Computed values

According to DFT (r2SCAN), Sb substituting for Sn in In3SnBi (P-1) (1 in 6) has an a of 4.907 angstrom, a lattice constant b of 5.019 angstrom, a c of 12.05 angstrom, a doped-site bond distance d_avg, averaged over the 12 nearest neighbours of 3.516 angstrom and a ΔV_atom/V_atom of 0.813 %.
At the DFT-PBEsol level, Na₂Li₂ZrS₃O (Cm, #8) shows an electron effective mass m* of 1.39 m₀.
According to DFT-PBEsol, CsRbLi₂Br₄ (Imm2, #44) (remark: doubtful) has a directionally averaged hole effective mass (harmonic mean) of 1.129 m₀, a Poisson's ratio (Voigt–Reuss–Hill average) of 0.310, a speed of sound (shear waves, polycrystal) of 1.410 km/s and an elastic Debye temperature θD of 148.1 K.
At the HISS level, the (010) surface of V5Co (Cmmm) (12.2 Å film) shows a calculated E_gap of 0.00 eV.
According to PET-MAD-S 1.6 (machine-learned potential), La₂PtCuGe₄ (Amm2, #38) has a formation energy of -0.82 eV/atom.
According to hybrid DFT (HSE06), Sr₂ZnGa₃Al₄ (P4̄m2, #115) has a DOS near EF (about ±0.4 eV) of 0.199 states/eV per atom.
According to DFT-PBEsol, In₈Bi₄SeS₃ (C222, #21) has a cell volume per atom of 26.3 A^3/atom.
At the r2SCAN+SOC level, the (100) surface of Ru2CuAl3 (P4/nmm) (6.3 Å film) shows a work function of 4.86 eV.
At the hybrid DFT (HSE06) level, Hf₃P (I4̄, #82) shows a DOS near EF (about ±0.4 eV) of 0.438 states/eV per atom.
According to DFT (r2SCAN), V₇Pd (I4/mmm, #139) has an a of 4.225 angstrom and a c of 11.97 angstrom.
At the DFT (r2SCAN) level, a neutral tellurium interstitial in SrRuTeO₆ (P312, #149) (27-site supercell) (remark: doubtful) shows a calculated max. energy gap near EF of 0.683 eV.
At the DD-PBE0 level, CdB₂GeO₆ (R3̄, #148) shows a calculated max. energy gap near EF of 6.649 eV and a calculated electronic gap between occupied and empty levels of 6.649 eV.
According to rev-vdW-DF2, a neutral Hf vacancy in HfI3 (P-31m) (24-atom cell, I-rich) has an E_f of -4.46 eV.
According to hybrid DFT (HSE06), a neutral vacant silicon site (site 2 of 7) in SnGe₄Si₇ (P3m1, #156) (36-site supercell) (remark: doubtful: the moment doesn't fit the electron count, so bands are partly filled on this k-mesh) has a calculated electronic gap between occupied and empty levels of 0.000 eV, a net μ_spin per cell of 1 Bohr magnetons and a largest on-site spin moment of 0.136 Bohr magnetons.
At the hybrid DFT (HSE06) level, the (0001) surface of MnAu3 (P63/mmc) (4.7 Å film) (remark: not the ground state; doubtful: it includes the strain energy of another functional's geometry) shows an E_surf of 0.74 J m⁻².
According to r2SCAN+SOC, Ga substituting for Si in Ca4Al3Si (Pmm2) (1 in 4) (remark: doubtful: it includes the strain energy of another functional's geometry) has an energy of substitution of 0.17 eV.
At the hybrid DFT (HSE06) level, molybdenum at the tungsten position in WSi₂O₆ (C2/c, #15) (on 1 of 4 sublattice sites) shows a calculated max. energy gap near EF of 1.986 eV and a calculated electronic gap between occupied and empty levels of 1.258 eV.
At the DFT-PBEsol level, the BaSr₂Pd₂ (100) surface (Cmc2₁, #36) (4.5 Å slab) shows a DOS near EF (about ±0.2 eV) of 0.711 states/eV per atom.
According to DFT (r2SCAN), Mg₄Zn₄Te₃Se₅ (P1, #1) has a directionally averaged hole effective mass (harmonic mean) of 0.459 m₀ and a ΔE_mix vs. Pm MgZnTe₂ and Pm MgZnSe₂ of 16.14 meV per atom.
At the DFT (LDA) level, magnesium at the zinc position (site 2 of 2) in Y₄Zn₃Al (R3̄m, #166) (8.33% Mg doping) shows a DOS near EF (about ±0.4 eV) of 0.832 states/eV per atom.
According to DFT (r2SCAN), Hf2NbZr3GeSi2 (Amm2) has a cell volume per atom of 19.1 A^3/atom.
At the DFT-PBEsol level, the SrCuGe (112̄0) surface (P6̄m2, #187) (8.3 Å slab) shows a calculated E_gap of 0.00 eV.
At the HISS level, the CaHgO₂ (112̄0) surface (P6₃/mmc, #194) (5.3 Å slab) shows a valence band maximum below the vacuum level of 5.91 eV.
According to DFT (r2SCAN), a neutral vacant potassium site in KVCl₆ (F4̄3m, #216) (32-site supercell) (remark: doubtful) has a net μ_spin per cell of 1 Bohr magnetons.